rhombohedral Hg2Cd3SeTe4 in R3m, no. 160 (biaxially strained by -2.4% in the (10-10) plane) was studied in DFT (PBEsol), where its volume per atom equals 32.3 A^3/atom. Within MS1, tetragonal Cu5AgPt2 in P4/mmm, no. 123 is found to have a volume per atom of 12.9 A^3/atom. orthorhombic AlIn4As5 in Imm2, no. 44 was studied in HSE06 hybrid DFT, where its volume per atom equals 27.3 A^3/atom. Within DFT (PBEsol), orthorhombic Mo3W in Immm, no. 71 is found to have a volume per atom of 15.4 A^3/atom.